When α-tin monosulfide (Pnma, no. 62) (uniaxial strain ε = -1.5% along [010]) is calculated with GLLB-SC, the calculated bandgap is 1.49 eV. As measured, unstrained SnS (Pnma) has a band gap of 1.1 eV.
When triclinic WZr4 (P-1, no. 2) is calculated with PBEsol, the calculated bandgap is 0.00 eV.
We ran vdW-DF2 on tetragonal Mg2BaP2 (I4/mmm, no. 139) and found that its calculated bandgap is 1.07 eV.
When zinc-blende SiGe (F-43m) (+3.6% shear strain between [001] and [110]) is calculated with r2SCANh, the calculated bandgap is 0.98 eV. When Si0.5Ge0.5 (alloy, amorphous) is measured, the optical gap is 1.45 eV (film, hydrogenated a-Si,Ge:H, about 50 at.% Ge, glow discharge, Tauc plot).
We ran PBEsol on rhombohedral LuLaMgSiO6 (R3, no. 146) and found that its calculated bandgap is 4.94 eV.
When TiAg2 (P6/mmm) is calculated with PBEsol, the calculated bandgap is 0.00 eV.
When Ca2LaTaO6 (R-3) (+1.6% biaxial strain in the (0001) plane) is calculated with PBE0, the calculated bandgap is 5.82 eV.
When RbCdYBr5Cl (P1) is calculated with DD-PBE0, the calculated bandgap is 6.16 eV.
We ran r²SCAN on tetragonal PdZr8 (I4/mmm, no. 139) and found that its calculated bandgap is 0.00 eV.
When monoclinic Ga4B2N4AsP (Cm, no. 8) is calculated with HSE06, the calculated bandgap is 1.90 eV.
We ran r2SCAN+D3(BJ) on orthorhombic arsenic trifluoride (AsF3) (Ama2, no. 40) and found that its calculated bandgap is 5.92 eV.
We ran PBEsol on tetragonal RhZr4Ge (I422, no. 97) and found that its calculated bandgap is 0.00 eV.